DFT results

compound & space group & method & ΔE_mix vs. P-62m ZrCoZn and P-62m ZrCoHg [meV atom⁻¹] & Poisson's ratio from the Hill-averaged bulk and shear moduli & longitudinal sound velocity v_l (polycrystalline) [km s⁻¹] & polycrystalline transverse sound velocity [km s⁻¹] & Debye temperature derived from elastic moduli [K] \\
\hline
Co3HgZn2Zr3 & Amm2 & DFT (PBEsol) & -9.703 & 0.357 & 4.770 & 2.247 & 301.7 \\